First-principles data

Formula, Space group, System, Method, Remark, Hole mass (harmonic mean over directions) [m_e]
BST50, "Cm, No. 8", sheared by +4.5% between the [100] and [010] axes, DFT-PBEsol, doubtful, 1.199